Calculated properties

WC predicts that the (010) face of platinum silicide Pt2Si in Pnma (film thickness 3.6 Å) has a workfunction of 5.2 eV. Experiment gives Pt2Si (I4/mmm) a work function of 5.6 eV.
GGA-PBEsol gives the (100) face of lanthanum titanium silicide LaTiSi2 in Pmn2_1 (film thickness 3.7 Å) a workfunction of 3.1 eV.
revPBE gives the (10-10) face of NaHg2 intermetallic in P6/mmm (film thickness 13.5 Å) a workfunction of 2.9 eV.
r²SCAN gives a sheet of In2AsBi in P4mm (1 layer) (remark: doubtful) a workfunction of 4.3 eV.
rev-vdW-DF2 gives a sheet of chromium tantalum telluride CrTaTe4 in Pmn2_1 (2-layer stack) a workfunction of 4.9 eV.
GGA-PBE predicts that a (110) film of Li (thickness t ≈ 11 Å) has a workfunction of 3.0 eV.
DFT-LDA predicts that a sheet of CoCrS2Br2 in Pmm2 (1 layer) has a workfunction of 5.8 eV.
r²SCAN predicts that a sheet of HfPtSe3Te (remark: doubtful) has a workfunction of 4.6 eV.
GGA-PBE gives a neutral missing B atom in a sheet of BP (32-atom host supercell) a workfunction of 5.3 eV.
DFT-LDA gives an In atom occupying a Si lattice site in a sheet of SiTe2 (14.3% In doping) a workfunction of 5.0 eV.
r2SCAN+D3(BJ) gives a Bi atom occupying a Te lattice site (3-fold site) in a sheet of Sb2Te3 (substitution level 1/21) (remark: doubtful) a workfunction of 5.0 eV.
GGA-PBE predicts that a sheet of iron selenide FeSe (remark: doubtful) has a workfunction of 4.3 eV.
PBE+D3(BJ) predicts that a sheet of tantalum molybdenum selenide TaMoSe4 in Cm (1-layer) has a workfunction of 5.4 eV.
RPBE gives the (110) face of ZrCrRu2 intermetallic in P4/mmm (film thickness 8.9 Å) a workfunction of 3.6 eV.
RPBE predicts that the (111) face of Ag3Pd intermetallic in Pm-3m (film thickness 11.8 Å) has a workfunction of 4.3 eV.
GGA-PBE gives hcp Cu (0001) (film thickness 6.2 Å) a workfunction of 4.7 eV. As measured, Cu (Fm-3m) has a work function of 4.6 eV (typical value).
r²SCAN predicts that beta-WP2 (100) (film thickness 9.5 Å) has a workfunction of 4.9 eV.
DFT-LDA gives fluorite-type AuIn2 (110) (film thickness 6.9 Å) a workfunction of 4.2 eV.
GGA-PBE gives the (100) face of zinc gold germanide ZnAuGe2 in Pmn2_1 (film thickness 8.0 Å) a workfunction of 4.6 eV.
r²SCAN gives a sheet of 1T-TiSSe (2-layer stack) (remark: doubtful) a workfunction of 5.6 eV.
r²SCAN gives the (010) face of TiMo intermetallic in Cmmm (film thickness 11.6 Å) a workfunction of 4.7 eV.
GGA-PBEsol predicts that the (010) face of lead chromium oxide PbCrO4 in Cmmm (film thickness 10.1 Å) has a workfunction of 5.8 eV.
GGA-PBEsol predicts that the (10-10) face of indium aluminum arsenide InAlAs2 in P-3m1 (film thickness 10.0 Å) has a workfunction of 5.1 eV.
r²SCAN predicts that the (100) face of tungsten molybdenum nitride WMoN2 in Imm2 (film thickness 7.2 Å) has a workfunction of 4.5 eV.
r2SCAN+rVV10 gives a (001) film of Nb (thickness t ≈ 12 Å) a workfunction of 3.6 eV.
GGA-PBE gives the (10-10) face of cadmium manganese telluride CdMnTe2 in P-3m1 (film thickness 3.7 Å) (remark: not the ground state) a workfunction of 4.5 eV.
vdW-DF-C09 predicts that a (100) film of PdNi intermetallic (~13 Å thick ({111} of the parent cubic lattice), outermost Pd replaced by Cu) has a workfunction of 4.8 eV.
r²SCAN gives a (110) film of TiAu intermetallic (thickness ~7 Å, Pt replacing the outermost Au atoms) (remark: doubtful) a workfunction of 4.1 eV.
GGA-PBE predicts that the (100) surface of CoNi2Si6 in I4/mmm (7.6 Å film) has a workfunction of 4.9 eV.
GGA-PBEsol gives the (100) face of W2Mo3 intermetallic in C2/m (film thickness 12.8 Å) a workfunction of 4.2 eV.
GGA-PBEsol predicts that the (110) face of PtNiZn2 intermetallic in Pmmm (film thickness 4.3 Å) has a workfunction of 4.8 eV.
GGA-PBE gives the (010) face of cobalt nickel silicide CoNiSi2 in Pmc2_1 (film thickness 5.8 Å) a workfunction of 4.3 eV.